Calculated properties

Task: estimate the DFT (r2SCAN) result for an O atom (bonded to 2 In and 1 Zn at 1.94 to 2.11 Å) in amorphous InGaZnO4 of low density (5.53 g/cm³) (defect-free, quenched sample 7) (remark: such values missed their lab check; a learned potential made the glass; the sign means little, as η is near 1).
Answer: ¹⁷O quadrupole coupling constant (C_Q) -3.28 MHz and electric field gradient asymmetry parameter 0.93